Simulation summary

- AgF₂I₂Y (R3m, rhombohedral): r2SCAN+rVV10+SOC hole mass (harmonic mean over directions) 0.602 m_e
- GeO₆SiSn (P1, triclinic): rigid-ion Morse (force field) volume 16.2 Å³/atom
- AlMg (R3̄m, rhombohedral): DFT-r2SCAN (remark: without LO-TO splitting) highest zone-center phonon frequency 315 cm-1
- CoO₄SiZn (Imma, orthorhombic), -1% biaxial strain in the (100) plane: DFT (LDA) net magnetic moment 0.00 μB/atom